Calculated properties

Formula  Space group  Theory  E$_{form}$ [eV/atom]  observed
HfZnCu$_2$S$_4$  I$\bar{4}$2m  r2SCAN  -0.94  -
BiPd$_7$Sb$_2$  I4/mmm  r2SCAN  -0.33  -
Tl2HfTe3O12  R-3m  r2SCAN  -1.52  -
C19H7BF10O  P-1  r²SCAN+rVV10  -0.57  -
Ga$_3$Pt$_4$MnCa$_2$  P$\bar{4}$m2  r2SCAN  -0.92  -
ZnPt$_5$  C2/m  r2SCAN  -0.25  -
InIrBa$_3$  P2$_1$/c  r2SCAN  -0.34  -
Ti$_3$Tl$_2$O$_7$  P2$_1$/m  r2SCAN  -2.71  -
La4RhPt2  C2/m  r2SCAN  -0.95  -
Ti$_4$C$_2$AsS  P$\bar{6}$m2  r2SCAN  -1.22  -
SnMgBa  Pnma  r2SCAN  -0.67  -
Sr2AgSn3  Cm  r2SCAN  -0.53  -
Al$_2$La$_3$Si$_4$  C2/m  r2SCAN  -0.70  -
AlW$_4$V  C2/m  r2SCAN  -0.08  -
Sc2CrAuC  P4/mmm  r2SCAN  -0.58  -
PtRuSc$_2$  P4/mmm  r2SCAN  -1.04  -
TiURbTe$_5$  Pmma  r²SCAN+rVV10  -0.98  -
Mn2AgAl3  P4/mmm  r2SCAN  -0.23  -
LaAgMo$_2$O$_8$ (silver lanthanum molybdate)  P$\bar{3}$m1  r2SCAN  -2.25  -
Al$_3$Mn  Pmmn  r2SCAN  -0.20  Al3Mn (phase not stated): formation enthalpy = -15.3 kcal/mol (298 K)
Ag$_4$RhCa$_5$  P4/mmm  r2SCAN  -0.29  -
Sr2InSbO6  C2/m  r2SCAN  -2.42  -
Lu$_2$Ba$_3$O$_5$S  P4/mmm  r2SCAN  -3.21  -
LiIn5Se8  P-42m  r²SCAN+rVV10  -0.77  -
Cu$_4$Mg$_8$Y  I4/mmm  r2SCAN  -0.08  -
C$_{18}$H$_{32}$MnN$_2$O$_8$P$_2$  P$\bar{1}$  r²SCAN+rVV10  -0.51  -
AlY$_2$Si  Amm2  r2SCAN  -0.74  -
AuCa$_2$Ge  P2$_1$/m  r2SCAN  -0.75  -
C17H14FNO3  P21  r²SCAN+rVV10  -0.23  -
Zn9In3Ga2  Immm  r2SCAN  0.10  -
HfBa$_2$Te$_4$  P2$_1$/m  r²SCAN+rVV10  -1.55  -
C$_6$H$_4$CdN$_6$O$_8$Pb$_2$  C2/c  r²SCAN+rVV10  -0.86  -